Computed values

Ta5Si3N(0001) slab (P6_3/mcm)
functional: r2SCAN
workfunction: 3.67 eV

ScGaTe3 (Cmc2_1)
functional: AMSET without the carriers' screening of phonons (r2SCAN's bands fitted to HSE06's, with spin-orbit coupling)
Fröhlich scattering fraction for electrons in the impurity-free crystal at 900 K: 93 %
ratio of the maximum n-type power factor along the best axis to the worst-axis power factor at the same carrier concentration (AMSET, 900 K): 113.3
(S²σ)_max along the best-performing axis (n-type, T = 900 K, AMSET): 33.0 μW/(cm K²)
electrical conductivity at an electron concentration of 10¹⁹ cm⁻³ and 900 K (AMSET): 31 S/cm
electron mobility at n = 10¹⁹ cm⁻³ and 900 K (AMSET): 18 cm²/Vs

Na4Fe(P3O9)2·2H2O (P-1)
functional: Boltzmann equation in r2SCAN+U
κC/(κP + κC) at T = 300 K (r2SCAN+U phonon BTE): 39.60 %
mean phonon Γ/ω (r2SCAN+U, 300 K): 6.0 %

CaNiF6 (R-3)
functional: G₀W₀@r2SCAN
calculated direct QP gap (G₀W₀+SOC): 5.40 eV
calculated energy difference between the lowest direct and fundamental quasiparticle gaps (G₀W₀ including spin–orbit coupling): 0.00 eV